{"formula": "baddeleyite-type HfO2", "case": "H_i–Mg_Hf, total magnetization (μB): 1 for q = -2, 0 for q = -3, metastable minimum for q = -2", "xc": "DD-r2SCAN", "remark": "one charge is never the lowest (negative U); the pair isn't bound at some charges; such values missed their lab check", "E_rel (q = -2, from the q = -3 geometry) [eV]": 1.91, "E_rel (q = -3, from the q = -2 geometry) [eV]": 3.29}
{"formula": "diamond cubic Si", "sg": "Fd-3m", "case": "B on Si's site next to interstitial Si, net spin 1 μB at charge 0 and 0 μB at charge -1", "xc": "HISS", "remark": "one charge is never the lowest (negative U); such values missed their lab check", "E_rel (q = 0, from the q = -1 geometry) [eV]": 0.29, "electron–phonon coupling strength (Huang–Rhys factor) in charge state 0, from the geometry of charge state -1": 13, "1D effective phonon energy ħΩ, charge 0, 0/-1 CCD [meV]": 23, "E_rel (q = -1, from the q = 0 geometry) [eV]": 0.27, "electron–phonon coupling strength (Huang–Rhys factor) in charge state -1, from the geometry of charge state 0": 12, "1D effective phonon energy ħΩ, charge -1, 0/-1 CCD [meV]": 22}